First-principles data

r2SCAN+rVV10 predicts that Cr(110) on LaScO3(001) (orthorhombic perovskite structure) has a spacing of 1.47 Å.

r2SCAN+rVV10 gives Na(110) on ThO2(111) (fluorite structure) a spacing of 2.48 Å.

r2SCAN+rVV10 gives the Ni(001)–Y2SiO5(001) interface a spacing of 2.05 Å.

r2SCAN+rVV10 predicts that the Ni(111)–YVO4(110) interface has a spacing of 1.49 Å.

r2SCAN+rVV10 predicts that the In(101)–anatase-structured TiO2(101) interface has a spacing of 2.49 Å.

r2SCAN+rVV10 predicts that the Zr(0001)–La2O3(0001) interface has a spacing of 1.41 Å.

r2SCAN+rVV10 predicts that the Ag(111)–Sn-terminated CaSnO3(010) interface has a spacing of 2.07 Å.

r2SCAN+rVV10 predicts that the Cu(001)–PbWO4(001) interface has a spacing of 1.65 Å.

r2SCAN+rVV10 predicts that the Mo(110)–KCl(110) interface has a spacing of 2.50 Å.

r2SCAN+rVV10 gives the Sr(111)–LaOCl(001) interface a spacing of 2.78 Å.

r2SCAN+rVV10 predicts that the Zr(0001)–Hf-terminated SrHfO3(101) interface has a spacing of 1.31 Å.

r2SCAN+rVV10 predicts that CuZn(110) on TiO2(110) (rutile structure) has a spacing of 1.73 Å.